DFT results

At the r2SCAN+rVV10 level, Rb2Cs3Br2Cl3 (I4/mmm) shows a density of 3.39 g/cm³, an energy above competing phases of 38 meV/atom and a cohesive energy of 3.26 eV/atom.